1. Ta2WGe3Si3 (C2): GGA-PBEsol incompressibility 190 GPa
2. In2AlNP2 (Imm2), (010) surface, 7.9 Å film: DFT-LDA CBM depth below vacuum 4.5 eV
3. TaZn$_2$ (#194), mercury at the zinc position (Hg$_{\mathrm{Zn}}$) (6-fold site), site fraction 1/24: r2SCAN meta-GGA lattice parameter along the a axis 5.027 Å, lattice constant c 8.084 Å, mean dopant-site bond length (CN = 6) 2.600 Å, relative change in volume per atom 1.355 %
4. EuMg2Sb2 (P-3m1), Y substituting for Eu, 1 in 6: r2SCAN meta-GGA energy of substitution 0.9 eV
5. ordered Ta$_{0.25}$Nb$_{0.75}$S$_2$ (#160): r2SCAN+rVV10 (remark: doubtful: it includes the strain energy of another functional's geometry) mixing energy relative to TaS$_2$ and NbS$_2$ in the R3m structure -6.604 meV atom⁻¹
6. (0 0 1)-oriented HfMoGe surface (#62), 12.4 Å thick layer: r2SCAN+D3(BJ) density of states N(E) averaged over approximately E$_F$ ± 0.2 eV 0.506 states/eV per atom
7. TaPd$_2$ (#71), lead at the tantalum position (Pb$_{\mathrm{Ta}}$), site fraction 1/9: r2SCAN meta-GGA density of states N(E) averaged over approximately E$_F$ ± 0.4 eV 0.556 states/eV per atom
8. In5GaPAs5 (Cm): SevenNet-0 (machine-learned potential) polycrystalline longitudinal elastic wave velocity v$_l$ 3.745 km s⁻¹, transverse elastic wave velocity in the polycrystal 1.957 km s⁻¹, θ$_D$ from elastic constants 214.8 K
9. LiZrPtGa (#216), neutral gallium-on-zirconium antisite (Ga$_{\mathrm{Zr}}$), 32-atom cell, μ$_i$ = μ$_i$(pure element): SCAN (remark: doubtful: it includes the strain energy of another functional's geometry) formation energy E$_f$ 2.3 eV
10. Ga$_2$Te$_3$Se$_2$ (#12): SCAN+rVV10 volume per atom 29 Å³/atom
11. Pb$_6$STe$_2$Se$_3$ (#12): r2SCAN meta-GGA (remark: doubtful) conduction-band effective mass 0.15 mₑ
12. Ta$_2$BP (#194): r2SCAN meta-GGA volume per atom 14 Å³/atom